First-principles data

crystal; symmetry; functional; compression modulus [GPa]
LaC8; P6/mmm; GGA-PBEsol; 185
ZrSe2I2; P-1; PET-OMat-S+D3(BJ) (machine-learned potential); 20